the aqueous cleavage of the Si-Si bond of Si(OH)3-SiH3 (a cluster model of silicon) by OH⁻ with N(CH3)4⁺, 3 further explicit waters, etchant at 1 mol/L, its parts already together, associative path / LC-ωPBE-D3(BJ)/SMD//B3LYP-D4 (remark: this method missed its lab check) / Gibbs free energy of the reactant complex relative to the separated reactants at 25 °C -16.7 kJ/mol / Gibbs energy of activation Δ‡G for TS1 measured from the isolated reactants (formation of the Si-O bond, 25 °C) 36.4 kJ/mol / G(first intermediate, adduct) − G(separated reactants) at 25 °C 11.3 kJ/mol / G(TS2) − G(separated reactants) for the Si–Si bond-breaking step at 25 °C 22.1 kJ/mol / ΔG(separated reactants → Int2) at 25 °C, with the bond cleaved and a new substituent on the central atom -15.0 kJ/mol / G$_{rel}$ of the 3rd TS (H transfer, T = 25 °C, zero at separated reactants) -9.9 kJ/mol
InGaZnO$_{4}$ (IGZO) [P2/m, monoclinic], substitutional nitrogen on the oxygen site adjacent to hydrogen at an interstitial site, Ga and Zn ordered in rows, charge 0, on the O site with 2 Ga at 1.90 Å and 2 Zn at 1.99 to 2.34 Å, atom: N with 1 H at 1.02 Å, 2 Ga at 1.92 Å and 1 Zn at 2.01 Å, part of the defect / r2SCAN ΔSCF (remark: such values missed their lab check) / N 1s BE shift referenced to the nitrogen-on-oxygen defect with charge -1 1.67 eV / initial-state contribution to the N 1s core-level shift relative to substitutional N on the O site in charge state -1 1.19 eV / final-state relaxation contribution to the N 1s BE shift (reference: N on the O sublattice at charge -1) 0.48 eV
gaseous Co(MeCp)(CO), name: carbonyl(methylcyclopentadienyl)cobalt / B2GP-PLYP-D3(BJ)//ωB97X-D3(BJ) (remark: this method's mean absolute error is over its lab check's limit; spin-contaminated; a ground state's spin is unsure) / adiabatic ionization energy 7.60 eV
Ge(OH)$_{2}$F–OGe(OH)$_{3}$ + H$_{3}$O⁺(aq) (Ge–O acid hydrolysis, GeO$_{2}$ cluster model), 3 extra explicit H2O, [etchant] = 1 M, associative pathway / PBE0-D3(BJ)/SMD//B3LYP-D4 (remark: this method missed its lab check; probably too high, as the hydronium must stay beside the bond) / Gibbs free energy of the reactant complex relative to the separated reactants at 25 °C 16.9 kJ/mol / Gibbs energy of activation Δ‡G for TS1 measured from the isolated reactants (formation of the Ge-O bond, 25 °C) 38.3 kJ/mol / G(first intermediate, adduct) − G(separated reactants) at 25 °C 22.4 kJ/mol / ΔG‡(TS2, H transfer) measured from the separated reactants at 25 °C 34.4 kJ/mol / relative Gibbs energy of the adduct INT2 (25 °C, separated reactants as zero) 34.6 kJ/mol / Gibbs energy of the third reaction intermediate (adduct) minus the summed Gibbs energies of the individual reactants at 25 °C 31.6 kJ/mol
the gas-phase reaction SnCl3(NMe2) → SnCl3 + NMe2 / a collision-limit estimate on ωB97M-V//PBE0-D3(BJ) (remark: not checked against measurements) / log10 k$_{∞}$ (s⁻¹), upper bound, 200 °C -7.3 / log10 k$_{∞}$ (s⁻¹), upper bound, 300 °C -2.6 / log10 k$_{∞}$ (s⁻¹), upper bound, 400 °C 0.7
substrate-free film of 5 cation layers cut parallel to (0001) from a wurtzite-type AlN crystal (P63mc), bare, faces named by its polarization as cut / r2SCAN+rVV10 (remark: not checked against measurements; the film left that phase as it relaxed, and what it became depends on the search) / surface excess energy per unit area relative to the parent crystal, averaged over both sides 2.894 J m⁻² / ΔE vs. bulk WZ (P63mc) 601.9 meV per cation / vacuum level difference between the polar faces (positive minus negative) -0.04 eV
rutile tin dioxide, substitutional indium on the tin site, ground-state configuration in each charge state / DFT (r2SCAN) (remark: not checked against measurements) / lowest eigenvalue of the elastic dipole tensor in charge state -1, with the Fermi level at the VBM (positive for lattice expansion) 3.9 eV / middle eigenvalue of the elastic dipole tensor, charge state -1, E$_{F}$ at the valence band maximum (positive for lattice expansion) 6.7 eV / largest principal elastic dipole component, q = -1, Fermi level referenced to and set at the VBM (positive sign for lattice dilation) 7.9 eV
P42/nmc HfO$_{2}$ with 12.5 cation% Si layered plane by plane into adjacent cation planes normal to the polar phase's b-axis, σ = 0, Hf$_{28}$Si$_{4}$O$_{64}$ supercell / hybrid DFT (HSE06) (remark: not checked against measurements) / ε$_{∞}$ (mean) 4.34
C dangling bond (backed by three Si) near the interface of nitrided SiO2 on 4H-SiC(11-20), 0.7 Å into the 4H-SiC from interface 2, total charge 0, reaction: C• + H2 → C-H + H / DFT (r2SCAN) (remark: one path at one site in one model; the same calculation in HSE06 missed its lab check) / initial-state energy, E$_{IS}$, with the lone neutral dangling bond and H$_{2}$ in the gas phase as the energy zero -0.01 eV / transition-state energy relative to the isolated neutral dangling bond and gas-phase H$_{2}$ 0.58 eV / energy of the final state with respect to the neutral dangling bond plus free H$_{2}$ 0.17 eV / total-energy change from separated reactants to separated products 0.26 eV
Ni$_{2}$Ga$_{3}$ [P$\bar{3}$m1, trigonal] / RPBE / length of lattice vector a 4.1214 angstrom / c 4.9561 angstrom; vs measured: a = 4.06, c = 4.9 Å (D5_13 type)
a free-standing (-101) film of 8 cation layers cut from monoclinic (P21/c) HfO2, with 1 × (O replaced by 2 F) on each face per 35 Å² cell / r2SCAN+rVV10 (remark: not checked against measurements) / CN_eff (cation layer 1 from the surface, two-face average) 5.6 / CN_eff (cation layer 2 from the surface, two-face average) 6.7 / CN_eff (cation layer 3 from the surface, two-face average) 6.7 / CN_eff (cation layer 4 from the surface, two-face average) 6.8
H* on Mo(110) with 24.0 pre-adsorbed B* per nm², 1.75 nm² surface supercell / optB88-vdW//rev-vdW-DF2 (remark: the same calculation in rev-vdW-DF2 missed its lab check on clean surfaces; the search may have missed a lower arrangement of the layer) / formation energy referenced to gas-phase H$_{2}$ -0.80 eV
a-Si$_{3}$N$_{4}$ slab terminated by NH$_{2}$ (4.3 nm⁻²) and NH (4.3 nm⁻²), HfCl4 adsorbed on a full inhibitor layer of dichlorodimethylsilane (bound by SiMe2Cl2 + H* → SiC2H6Cl* + HCl; 2.6 per nm²), 1.16 nm² surface unit cell / transition-state theory on ωB97M-V//r2SCAN+rVV10 (remark: not checked against measurements; one patch of a glass that a learned potential made; the slab has a lower form; with estimated vibrations) / E$_{a}$(molecular desorption, 250 °C) in the Arrhenius rate law 0.80 eV / log10 of the molecular desorption rate constant in s⁻¹ at 150 °C 10.0 / log10 of the molecular desorption rate constant in s⁻¹ at 250 °C 11.8 / log10 of the molecular desorption rate constant in s⁻¹ at 350 °C 13.1
elementary step BH$_{2}$OCH(CH$_{2}$N(CH$_{3}$)$_{2}$)(CH$_{3}$)* → BH$_{2}$* + dmap* over Ni(111), dmap: 1-dimethylamino-2-propoxide / harmonic transition-state theory on r2SCAN+rVV10//rev-vdW-DF2 (remark: the same calculation in rev-vdW-DF2 missed its lab check on barriers) / log10 of the forward rate coefficient in s⁻¹ at 200 °C 3.3 / log10 of the forward rate coefficient in s⁻¹ at 300 °C 4.9 / log10 of the forward rate coefficient in s⁻¹ at 400 °C 6.1 / common logarithm of the rate constant of the back reaction in s⁻¹ per site, at 300 °C and unit coverages 6.1 / log₁₀ of the surface reaction probability per collision from the gas phase at 300 °C 0.0
3C-SiC [F-43m], interstitial N, 3C polytype, charge 0, spin 1/2, about C2v symmetry, nucleus: Si with 1 N at 1.70 Å and 3 C at 1.85 to 1.90 Å, 2.52 Å from the atom with the most spin, mean of 2 alike / r2SCAN on HSE06 geometries / ∫(ρ↑ − ρ↓) dV over the atom's Voronoi cell 0.020 electrons
Al (aluminum), diffusion of the Ru$_\text{Al}$-Vac$_\text{Al}$ complex, path: the lowest for long-range travel / DFT (PBEsol) (remark: a rival form or path lies close; this method missed its lab check) / migration barrier at a hydrostatic volumetric strain of -1.5% 1.938 eV / migration barrier at a hydrostatic volumetric strain of +1.5% 1.770 eV / migration energy at -1% strain under uniaxial stress along [100], most favorable orientation 1.869 eV / migration energy at +1% strain under uniaxial stress along [100], most favorable orientation 1.840 eV
the gas-phase dissociation MoCl3(PMe3)2⁻ → MoCl2(PMe3)2⁻ + Cl / ωB97M-V//ωB97X-D3(BJ) (remark: not checked against measurements; a ground state's spin is unsure) / dissociation energy at 0 K 4.77 eV
hydroxylated (1$\bar{1}$02) surface of α-Al$_{2}$O$_{3}$ at OH coverages of 4.1 nm⁻² (terminal) and 4.1 nm⁻² (bridging), band of the bend of OH bonded to three Al (the lower in wavenumber of 2 such; 5 modes per cell), 1.2 nm² supercell / r2SCAN+rVV10 (remark: such values missed their lab check in r2SCAN+rVV10) / intensity-weighted mean harmonic frequency 1109 cm-1 / harmonic frequency ω of the deuterated analog (D for H) 804 cm-1
β-ZrF4(100), ligand transfer F* + GeCl4 → Cl* + GeFCl3, which hands Cl to a top Zr atom (originally bonded to 6 F), 1.54 nm² cell / r2SCAN+rVV10 (remark: not checked against measurements) / adsorption energy before reaction (negative if bound) -0.59 eV / reaction energy from the separated reactants to the separated products 0.33 eV / energy of reaction from the isolated reactants to the adsorbed products, without desorption -0.34 eV / energy to desorb the gaseous product 0.67 eV
alpha-quartz SiO2 [P3221], Zr on Si's site next to interstitial Na, charge +1, atom: Zr with 4 O at 1.92 to 1.98 Å, part of the defect / r2SCAN ΔSCF (remark: such values missed their lab check, which had only other elements) / Zr 3d BE shift referenced to the zirconium-on-silicon defect with charge 0 1.13 eV / initial-state contribution to the Zr 3d core-level shift relative to substitutional Zr on the Si site in charge state 0 1.17 eV / final-state relaxation contribution to the Zr 3d BE shift (reference: Zr on the Si sublattice at charge 0) -0.04 eV
clean Cu(111) vs. amorphous HfO$_{2}$ with 6.7 OH/nm², initial uptake of (cyclopentadienyl)tris(dimethylamido)hafnium after the inhibitor butanethiol (100 Pa; a layer with a one-molecule gap in each cell wherever it stays), precursor pressure at the surface 10 Pa / transition-state theory on optB88-vdW//r2SCAN+rVV10 (no better than guessing on published processes) (remark: r2SCAN+rVV10 missed its lab check on sticking probabilities; first steps on ideal surfaces, not a film's selectivity; one patch of a glass that a learned potential made; this approach missed its lab check on selectivity; uptake on Cu(111) is rough; uptake on HfO2 is rough) / log10 of the Cu(111)/HfO$_{2}$ uptake rate ratio at 150 °C -23.4 / log10 of the Cu(111)/HfO$_{2}$ uptake rate ratio at 250 °C -19.6
Pd at the Σ5 (310)[001] symmetric tilt grain boundary in fcc Cu, one solute atom per 0.81 nm² / DFT (r2SCAN) (remark: not checked against measurements) / ΔE$_{seg}$,FS from substitutional bulk Cu, minimum-energy site on either fracture surface, negative if bound -0.12 eV
reaction Ir(EtCp)(cod)* → Ir(cyclo[C(CHCH3)CHCHCHCH])(cod)* + H* on Al/Ir-terminated IrAl(110), cod: 1,5-cyclooctadiene / rev-vdW-DF2 (remark: this method puts whole depositions too far uphill) / reaction energy with each species adsorbed separately -1.44 eV
H$_{3}$PO$_{4}$-assisted hydrolysis of the Si–O bond in the SiO$_{2}$ cluster model Si(OH)F$_{2}$-OSiH$_{3}$ in aqueous solution, 3 extra explicit H2O, [etchant] = 1 M, associative pathway / ωB97M-V/C-PCM//B3LYP-D4 (remark: this method missed its lab check) / Gibbs free energy change at 25 °C on going from the separated reactants to transition state 4 (breaking of the Si-O bond) 68.8 kJ/mol / Gibbs free energy change from the separated reactants to the product complex at 25 °C 49.0 kJ/mol
second intermediate in the aqueous cleavage of the Si-O bond of Si(OSiH3)2(OH)-OSiH3 (a cluster model of SiO2) by two HF, 3 further explicit waters, etchant at 1 mol/L, its parts already together, associative path; at this point: adduct / B3LYP-D4/C-PCM / Si–O_LG distance (LG: leaving group) 2.014 angstrom / Si–F bond distance (new bond) 1.667 angstrom / angle between the newly bound group and the leaving group at the reaction center 178 °
single Cu atom adsorbed on Ir(100) / r2SCAN+rVV10 (remark: this method missed its lab check on metal adatoms) / adsorption energy relative to the free atom (negative = bound) -4.459 eV
Si(100)-(2×1) passivated with one Cl per dimer atom (two per dimer), etch step (*Si)2(*SiCl)Si• + IF5(g) → (*Si)2(*SiCl)SiF + IF4(g) (the dangling bond taking F from IF5), surface unit cell of 1.18 nm² / rev-vdW-DF2//r2SCAN+rVV10 (remark: not checked against measurements) / adsorption energy before reaction (negative if bound) -0.23 eV / reaction energy from the separated reactants to the separated products -1.91 eV
Nb [Im-3m], Cd on Nb's site / RPBE (remark: the same calculation in PBEsol missed its lab check) / principal value of the isotropic elastic dipole tensor, P (positive = expansive) 2.6 eV
Al(CH$_{3}$)$_{3}$·(CH$_{3}$)$_{3}$CNH$_{2}$ adduct preceding gas-phase protolysis to Al((CH$_{3}$)$_{3}$CNH)(CH$_{3}$)$_{2}$ and CH$_{4}$, S = 0 / PBE0-D3(BJ)//ωB97X-D3(BJ) (remark: not checked against measurements) / enthalpy relative to the separated reactants at 298 K -110.3 kJ/mol
amorphous indium gallium zinc oxide with an atomic ratio of In:Ga:Zn = 4:2:3, O atom (neighbours Ga at 1.89 Å (which has 5 O), Zn at 2.08 Å (5 O), In at 2.10 Å (6 O), In at 2.26 Å (6 O)), quenched sample no. 4, free of defects, convolved with a 1 eV broadening function, energies calibrated on the observed peak of ZnO / LAK with a full core hole on r2SCAN geometries (remark: such values missed their lab check; a learned potential made the glass) / X-ray absorption onset E$_{onset}$ at the O K edge (0.25 Mb criterion) 531.97 eV / spectral centroid E$_{c}$ of the oxygen K-edge absorption in the range 528 to 548 eV 538.98 eV / position of the 1st of 5 absorption peaks at the O K edge 534.0 eV / O K-edge XAS peak position (peak 2 of 5) 537.6 eV / energy position of peak 3 of 5 in the O K-edge absorption spectrum 539.6 eV / position of the 4th of 5 absorption peaks at the O K edge 541.7 eV
bare wz-ZnO(10$\bar{1}$0), reaction Zn* + 2 Hdmae(g) → Zn vacancy holding 2 H + Zn(dmae)2(g) (dmae = 2-dimethylaminoethoxide) at a top Zn atom (originally bonded to 3 O), surface unit cell of 1.34 nm² / ωB97M-V//r2SCAN+rVV10 (remark: r2SCAN+rVV10 missed its lab check on which materials etch) / energy change of the overall reaction per etched atom -0.23 eV
a-Si$_{2}$N$_{2}$O with coverages of 1.7 nm⁻² for NH$_{2}$, 3.4 nm⁻² for OH and 3.4 nm⁻² for NH, etch step (*NH)2(*O)SiF + H2O(g) → (*NH)(*O)SiF(OH) + *NH2 (H2O breaking the Si-N back bond), on the Si atom starting with Si–F (1.59 Å), Si–O (1.64 Å) and Si–N (1.69, 1.71 Å) bonds, rupture of the 1.71 Å bond, 1.18 nm² per cell / r2SCAN+rVV10 (remark: this method missed its lab check on barriers; its edge-sharing tetrahedra may be unusually reactive; one patch of a glass that a learned potential made; one site of one small amorphous model; the surface is metastable, as it has a lower form) / forward barrier from the adsorbed state 1.40 eV / transition-state energy minus the sum of the isolated reactant energies 0.81 eV / reverse barrier height 1.89 eV